According to r2SCAN+rVV10, the reaction PH2C(CH3)3(g) → PHC(CH3)3* + H* (dissociative adsorption; PHC(CH3)3 goes to the As atom and H to the Ga atom) at two top atoms that face each other across a trough (bare Ga and bare As) on clean (110) face of GaAs (1.35 nm² surface cell) has a length of the new P-As bond in the product of 2.31 Å and a length of the new H-Ga bond in the product of 1.56 Å.